At the DFT (r2SCAN) level, trilithium vanadate (Li3VO4) in P-43m, no. 215 shows a D_calc of 2.70 g cm⁻³, an E_hull (compound itself excluded from the hull) of 25 meV per atom and a cohesive energy Ec of 5.12 eV/atom.
According to DFT (r2SCAN), Na2MgSn5 in I-42d, no. 122 has a D_calc of 4.56 g cm⁻³ and a cohesive energy Ec of 2.71 eV/atom.
According to r2SCAN+rVV10, Ca2Ir in I4/mcm has a D_calc of 6.08 g cm⁻³, an E_hull (compound itself excluded from the hull) of 55 meV per atom, a cohesive energy Ec of 4.29 eV/atom and a DOS(EF) of 0.53 per eV per atom.
According to DFT (r2SCAN), Cs2PdC2 in P-3m1, no. 164 has a D_calc of 4.47 g cm⁻³, an E_hull (compound itself excluded from the hull) of 0 meV per atom and a cohesive energy Ec of 4.19 eV/atom.
According to r2SCAN+D4, ZnB28N28 in P321, no. 150 has a D_calc of 2.04 g cm⁻³ and an E_hull (compound itself excluded from the hull) of 36 meV per atom.
According to DFT (r2SCAN), Nb5Te4 in I4/m has a D_calc of 8.11 g cm⁻³, an E_hull (compound itself excluded from the hull) of 17 meV per atom, a cohesive energy Ec of 5.03 eV/atom and a DOS(EF) of 0.57 per eV per atom.
At the DFT (r2SCAN) level, ordered Hf0.5Ti0.5N in R-3m, no. 166 shows a D_calc of 9.95 g cm⁻³, an E_hull (compound itself excluded from the hull) of 41 meV per atom, a cohesive energy Ec of 7.05 eV/atom and a DOS(EF) of 0.39 per eV per atom.
At the r2SCAN+rVV10 level, hexagonal Li2O2 in P63/mmc shows a D_calc of 2.42 g cm⁻³, an E_hull (compound itself excluded from the hull) of -45 meV per atom and a cohesive energy Ec of 3.80 eV/atom. In experiments on it, the density is 2.31 g/cm³.
According to DFT (PBEsol), Pd5Hg4Sb in P4/mmm, no. 123 has a D_calc of 13.97 g cm⁻³ and a DOS(EF) of 0.37 per eV per atom.
According to DFT (r2SCAN), TiVH3 in Cmmm (no spin) has a D_calc of 4.48 g cm⁻³, a cohesive energy Ec of 3.60 eV/atom and a DOS(EF) of 0.318 per eV per atom.
At the DFT (PBEsol) level, CaBi in P63/mmc shows a D_calc of 6.13 g cm⁻³ and a DOS(EF) of 0.27 per eV per atom.
At the r2SCAN+rVV10 level, Y4HgCl12 in C2/m, no. 12 shows a D_calc of 3.02 g cm⁻³ and a cohesive energy Ec of 4.48 eV/atom.
According to DFT (r2SCAN), Ca2AuPBr2 in P6_3/mmc, no. 194 has a D_calc of 4.71 g cm⁻³, an E_hull (compound itself excluded from the hull) of 18 meV per atom, a cohesive energy Ec of 3.92 eV/atom and a DOS(EF) of 0.01 per eV per atom.
At the r2SCAN+rVV10 level, CaO2 in Pa-3 shows a D_calc of 3.05 g cm⁻³, an E_hull (compound itself excluded from the hull) of 69 meV per atom and a cohesive energy Ec of 4.79 eV/atom. Measurements on CaO2 (I4/mmm) find a density of 3.23 g/cm³.
At the DFT (r2SCAN) level, PdSiS in Pca21 shows a D_calc of 5.61 g cm⁻³, an E_hull (compound itself excluded from the hull) of 154 meV per atom and a cohesive energy Ec of 4.47 eV/atom.
At the DFT (r2SCAN) level, CuGaGe2P4 in I-42m shows a D_calc of 4.32 g cm⁻³, an E_hull (compound itself excluded from the hull) of 15 meV per atom and a cohesive energy Ec of 3.74 eV/atom.
At the DFT (r2SCAN) level, Au4TlPbSb2 in Pm, no. 6 shows a D_calc of 11.51 g cm⁻³, an E_hull (compound itself excluded from the hull) of 19 meV per atom, a cohesive energy Ec of 3.03 eV/atom and a DOS(EF) of 0.21 per eV per atom.
At the DFT (r2SCAN) level, RbLiSiF6 in P3m1 shows a D_calc of 2.65 g cm⁻³ and a cohesive energy Ec of 4.68 eV/atom.
At the r2SCAN+rVV10 level, PrSbTe in P4/nmm, no. 129 shows a D_calc of 7.14 g cm⁻³, an E_hull (compound itself excluded from the hull) of -111 meV per atom and a DOS(EF) of 0.19 per eV per atom.
According to DFT (r2SCAN), PdPb2 in Fm-3m, no. 225 has a D_calc of 11.28 g cm⁻³, an E_hull (compound itself excluded from the hull) of 17 meV per atom, a cohesive energy Ec of 3.45 eV/atom and a DOS(EF) of 0.46 per eV per atom.
According to DFT (r2SCAN), CaZrNbN3 in P3m1, no. 156 has a D_calc of 6.03 g cm⁻³, a cohesive energy Ec of 6.34 eV/atom and a DOS(EF) of 0.184 per eV per atom.
According to r2SCAN+rVV10, CsGeTaS5 in P1, no. 1 has a D_calc of 4.38 g cm⁻³, an E_hull (compound itself excluded from the hull) of -24 meV per atom and a cohesive energy Ec of 4.60 eV/atom. Measurements on CsGeTaS5 (triclinic, P-1) find a density of 4.363 g/cm³ (calculated from X-ray cell).
At the r2SCAN+rVV10 level, Ac4Bi3Po in Pm-3m, no. 221 shows a D_calc of 9.01 g cm⁻³, a cohesive energy Ec of 4.54 eV/atom and a DOS(EF) of 0.273 per eV per atom.
At the DFT (r2SCAN) level, orthorhombic platinum monosilicide shows a D_calc of 12.29 g cm⁻³, an E_hull (compound itself excluded from the hull) of -32 meV per atom, a cohesive energy Ec of 5.86 eV/atom and a DOS(EF) of 0.22 per eV per atom. Experimentally, PtSi (Pnma) has a density of 12.394 g/cm³ (MnP type, X-ray density).